Relaxed structures from a DFT study of these cases:
- bulk wurtzite Al0.86B0.14N; ordered alloy with zigzag chains of the rarer cation, stress-free
- bulk fcc Al; stress-free
- a shorted capacitor of wurtzite Al0.86B0.14N (0001) between Al(111) electrodes; 8 cation planes thick, ordered alloy with zigzag chains of the rarer cation, fcc Al strained to fit the film, abrupt single-domain model

They can include metastable forms, forms that only their symmetry keeps from distorting, and reference structures, such as a clean host or a free molecule. Many lattices were held, and may come from another functional. Learned potentials proposed many of the starting structures, and made any amorphous part.

The film's bulk crystal (Al6BN7), relaxed in r2SCAN+rVV10 with the lattice free:
{"group": "P2_1", "cell": {"a": 8.015, "b": 4.827, "c": 8.021, "beta": 119.86}, "sites": [["Al", "2a", 0.014, 0.0028, 0.1164], ["Al", "2a", 0.1267, 0.5027, 0.5996], ["Al", "2a", 0.1844, 0.9987, 0.8385], ["Al", "2a", 0.2604, 0.5026, 0.2999], ["Al", "2a", 0.3169, 0.0027, 0.5523], ["Al", "2a", 0.4512, 0.9987, 0.2468], ["B", "2a", 0.4119, 0.4924, 0.0211], ["N", "2a", 0.0141, 0.3905, 0.1174], ["N", "2a", 0.1173, 0.89, 0.5901], ["N", "2a", 0.1985, 0.3936, 0.8547], ["N", "2a", 0.2611, 0.8911, 0.3059], ["N", "2a", 0.3164, 0.3903, 0.5447], ["N", "2a", 0.4273, 0.8453, 0.0172], ["N", "2a", 0.4452, 0.3937, 0.2302]]}

A periodic stack of film and electrode (93 Al, 8 B and 56 N atoms), relaxed in r2SCAN+rVV10 with its third lattice vector free:
157
Lattice="8.0151 0 0 -4.021 6.9563 0 -0.5851 0.4214 32.652" pbc="T T T"
B 0.105 0.036 0.131
N 0.219 0.068 1.712
N -0.572 3.034 1.743
N 5.201 0.994 1.814
N 4.522 3.974 1.77
N 1.702 5.004 1.843
N 2.219 1.803 1.86
N -1.312 6.106 1.851
Al 6.969 1.324 2.334
Al 3.476 5.4 2.345
B 1.658 0.33 2.359
Al 3.981 2.285 2.355
Al 1.157 3.294 2.368
Al -1.763 4.336 2.352
Al 0.49 6.328 2.385
N 1.526 0.3 4.031
N 7.037 1.198 4.248
N 4.001 2.318 4.235
N 1.195 3.346 4.239
N -1.727 4.276 4.226
N 3.5 5.528 4.255
N 0.496 6.324 4.251
B -3.949 6.989 4.727
Al 5.222 0.997 4.782
Al 2.242 1.903 4.758
Al -0.535 2.962 4.793
Al 4.539 4.023 4.786
Al 1.738 5.047 4.781
Al -1.271 6.005 4.762
N -3.812 7.018 6.432
N 5.224 0.998 6.653
N 2.222 1.781 6.666
N -0.57 3.031 6.659
N 4.512 3.969 6.654
N 1.72 5.006 6.656
N -1.324 6.122 6.668
B 1.653 0.326 7.142
Al 6.991 1.302 7.179
Al 3.98 2.266 7.197
Al 1.184 3.293 7.196
Al -1.766 4.351 7.202
Al 3.48 5.419 7.174
Al 0.495 6.326 7.193
N 1.514 0.299 8.853
N 7.04 1.189 9.084
N 3.997 2.307 9.071
N 1.208 3.345 9.066
N -1.729 4.285 9.07
N 3.498 5.535 9.08
N 0.492 6.319 9.065
Al 5.221 0.988 9.61
Al 2.238 1.898 9.596
Al -0.531 2.964 9.609
Al 4.533 4.022 9.609
Al 1.737 5.049 9.606
Al -1.272 6.012 9.595
B -3.95 6.987 9.56
N -3.812 7.012 11.269
N 5.224 0.995 11.481
N 2.221 1.785 11.507
N -0.569 3.028 11.478
N 4.508 3.968 11.478
N 1.72 5.007 11.479
N -1.317 6.122 11.505
B 1.653 0.325 11.972
Al 6.988 1.304 12.006
Al 3.988 2.268 12.028
Al 1.176 3.303 12.028
Al -1.771 4.341 12.024
Al 3.475 5.41 12.013
Al 0.506 6.324 12.031
N 1.512 0.296 13.666
N 7.031 1.187 13.913
N 4.008 2.311 13.908
N 1.197 3.359 13.903
N -1.735 4.268 13.895
N 3.489 5.524 13.925
N 0.505 6.313 13.906
B -3.977 6.982 14.348
Al 2.246 1.924 14.378
Al -1.258 5.984 14.378
Al 5.214 0.983 14.481
Al -0.535 2.961 14.476
Al 4.54 4.019 14.491
Al 1.732 5.044 14.502
N -3.796 7.023 16.049
N 2.208 1.753 16.308
N -0.582 3.044 16.344
N -1.35 6.148 16.305
B 1.696 0.337 16.359
N 5.211 0.974 16.353
N 4.505 3.959 16.37
N 1.709 4.992 16.397
Al 6.979 1.316 16.918
Al 3.482 5.429 16.944
Al 3.983 2.244 16.989
Al 1.158 3.27 17.009
Al -1.78 4.358 17.006
Al 0.475 6.313 17.012
Al 3.317 7.185 19.389
Al 5.996 2.548 19.548
Al -0.67 4.867 19.478
Al 0.663 2.54 19.59
Al 3.341 2.555 19.583
Al 2.009 4.86 19.572
Al 4.679 4.895 19.557
Al 0.621 7.177 19.596
Al -2.041 7.189 19.673
Al -0.655 1.78 21.926
Al -1.987 4.117 21.917
Al 0.688 4.114 21.9
Al 3.359 4.132 21.949
Al 2.031 6.438 21.922
Al 2.023 1.8 21.968
Al 4.684 1.807 21.955
Al -3.334 6.428 21.98
Al -0.644 6.433 21.954
Al 0.727 1.035 24.343
Al -0.609 3.371 24.264
Al 2.058 3.376 24.295
Al 0.706 5.683 24.272
Al 6.072 1.044 24.361
Al 3.39 1.056 24.378
Al 4.712 3.373 24.356
Al -1.94 5.674 24.368
Al 3.401 5.686 24.389
Al 0.733 2.642 26.592
Al 6.099 2.687 26.59
Al 2.005 4.91 26.624
Al 0.617 7.11 26.647
Al -1.996 7.259 26.738
Al 4.793 4.956 26.821
Al 3.331 7.233 26.815
Al 3.408 2.625 26.914
Al -0.558 4.865 27.888
Al 5.063 1.563 28.81
Al -0.524 2.198 28.874
Al 3.158 5.205 29.022
Al -2.395 4.746 29.958
Al 1.193 0.676 30.123
Al 3.224 2.695 30.115
Al 0.903 3.98 30.075
Al -0.263 6.666 30.062
Al 2.553 7.238 30.682
N -2.308 4.684 31.9
N 3.415 2.743 32.025
N 0.642 3.801 31.975
N -0.087 6.736 32.001
N 0.937 0.715 32.063
N 6.464 1.543 32.161
N 2.897 6.025 32.201
Al -1.115 3.352 32.48
Al 3.948 4.477 32.516
Al 4.622 1.422 32.584
Al 1.664 2.352 32.605
Al 1.146 5.48 32.624
Al -1.833 6.389 32.592
